r²SCAN+rVV10 predicts that a W atom (in C4O4W; bonded to 4 C, and to 4 Cu of the surface) of the adsorbed product of the step W(CO)5* → W(CO)4* + CO* (earlier: W(CO)6 dissociates at its bond to CO) on pristine copper (111) substrate (adsorbed at a surface density of 1.14 × 10¹⁴ per cm²) (remark: the product may have lower forms) has a distance from W to its nearest bonded C neighbour of 1.96 angstrom, a maximum bond distance r_max(W–C) of 2.05 angstrom, a shortest W(adsorbate)–Cu(surface) bond length of 2.52 angstrom, a maximum W–Cu bond distance to the substrate of 2.92 angstrom and a height z (z = 0 at the top heavy atom of the adsorbate-free surface) of 2.1 angstrom.
r²SCAN+rVV10 gives a W atom (bonded to 6 C, and to 2 Co of the surface) of intact adsorbed W(CO)6 on pristine cobalt (0001) substrate (adsorbed at a surface density of 1.19 × 10¹⁴ per cm²) (remark: at best metastable, as a reacted form is lower) a distance from W to its nearest bonded C neighbour of 2.01 angstrom, a maximum bond distance r_max(W–C) of 2.28 angstrom, a W(adsorbate)-Co(surface) bond distance of 2.72 angstrom and a height z (z = 0 at the top heavy atom of the adsorbate-free surface) of 2.4 angstrom.
r²SCAN+rVV10 predicts that a W atom (in C5O5W; bonded to 5 C, and to 3 Ir of the surface) of the adsorbed product of the step W(CO)6 → W(CO)5* + CO* on pristine iridium (111) substrate (adsorbed at a surface density of 0.98 × 10¹⁴ per cm²) (remark: the product may have lower forms) has a distance from W to its nearest bonded C neighbour of 2.02 angstrom, a maximum bond distance r_max(W–C) of 2.19 angstrom, a shortest W(adsorbate)–Ir(surface) bond length of 2.63 angstrom, a maximum W–Ir bond distance to the substrate of 2.77 angstrom and a height z (z = 0 at the top heavy atom of the adsorbate-free surface) of 2.3 angstrom.